Computed values

- silanol-terminated SiO<sub>2</sub>(101) in the α-cristobalite structure, α<sub>OH</sub> = 4.9 OH/nm² (single silanols only), reaction O-H* + SiMe3(OMe) + MeNH2 → O-SiMe3* + MeOH + MeNH2 (first ligand exchange), in-plane supercell area 1.63 nm²: r²SCAN+rVV10 zero-point correction to the co-adsorption energy of both molecules before reaction 0.04 eV, zero-point correction to the reaction energy (from the separated reactants to the separated products) 0.02 eV